Calculated properties

Q: What does HISS give for P on Si's site near the interface of nitrided SiO2 on the polar faces of 4H-SiC (3.3 Å into the 4H-SiC from interface 1, the Si face, (0001), of 4H-SiC against nitrided SiO2) (remark: one site in one model; shallow levels aren't counted)?
A: The stable charge state q at E_F = E_V (4H-SiC) is 1 e and the stable charge state at the CBM of 4H-SiC is -1 e.